Simulation summary

Calculations on orthorhombic Ca2NiAu (Pmmn) with r²SCAN yield a density of 5.94 g/cm³, a cohesive energy of 3.50 eV/atom and a states at Fermi level of 0.396 per eV per atom.
With r2SCAN+rVV10, we obtain for tetragonal Cs2ThRu4Si2P2 (I4/mmm) a density of 5.91 g/cm³, an energy above competing phases of 8 meV/atom, a cohesive energy of 5.47 eV/atom and a states at Fermi level of 0.43 per eV per atom.
With r2SCAN+rVV10, we obtain for monoclinic AgAuSe4 (P2_1/m) a density of 7.36 g/cm³, an energy above competing phases of -18 meV/atom, a cohesive energy of 3.04 eV/atom and a states at Fermi level of 0.01 per eV per atom.
Calculations on K2BaGaTaN4 (Pnna) with GGA-PBEsol yield a density of 5.15 g/cm³ and an energy above competing phases of 118 meV/atom.
With r2SCAN+rVV10, we obtain for SrAu2S2 (I41/amd) a density of 7.64 g/cm³, an energy above competing phases of 6 meV/atom and a cohesive energy of 4.17 eV/atom.
With r2SCAN+U, we obtain for monoclinic ZnFe2(AsO3)2(OH)2 (C2/m) a density of 3.99 g/cm³ and an energy above competing phases of 106 meV/atom.
Measurements on LiClO4 (Pnma) find a density of 2.43 g/cm³ (given as specific gravity). Calculations on orthorhombic lithium perchlorate (Pnma) with r²SCAN yield a density of 2.50 g/cm³, an energy above competing phases of 64 meV/atom and a cohesive energy of 3.02 eV/atom.
Calculations on trigonal indium tellurate (P321) with r2SCAN+rVV10 yield a density of 6.82 g/cm³, an energy above competing phases of -91 meV/atom and a cohesive energy of 4.42 eV/atom.
Calculations on tetragonal Sr3In2O5Cl2 (P4_2/mnm) with r2SCAN+rVV10 yield a density of 5.19 g/cm³ and a cohesive energy of 4.90 eV/atom.
Calculations on orthorhombic Ho2ZrOs2Si3 (Cmcm) with r²SCAN yield a density of 10.10 g/cm³, an energy above competing phases of 42 meV/atom and a states at Fermi level of 0.48 per eV per atom.
With r²SCAN, we obtain for cubic Th4Ru3 (I-43d) a density of 11.93 g/cm³, an energy above competing phases of 20 meV/atom, a cohesive energy of 6.57 eV/atom and a states at Fermi level of 0.23 per eV per atom.
Calculations on Sr2ZrSnSi2O10 (P21/c) with HSE yield a density of 4.71 g/cm³ and an energy above competing phases of 15 meV/atom.
With r²SCAN, we obtain for orthorhombic Cs2RbLuH6 (Amm2) a density of 4.15 g/cm³, an energy above competing phases of 107 meV/atom and a cohesive energy of 2.37 eV/atom.
With r2SCAN+rVV10, we obtain for tetragonal In4Se3S3 (I4_1md) a density of 5.26 g/cm³, an energy above competing phases of -5 meV/atom and a cohesive energy of 3.52 eV/atom.
With r²SCAN, we obtain for monoclinic Ca2AuBi (P2_1/m) a density of 7.07 g/cm³, an energy above competing phases of 4 meV/atom and a cohesive energy of 3.44 eV/atom.
With r²SCAN, we obtain for rhombohedral Ti26Pd27Sn25 (R3) a density of 7.72 g/cm³, an energy above competing phases of 33 meV/atom and a cohesive energy of 4.63 eV/atom.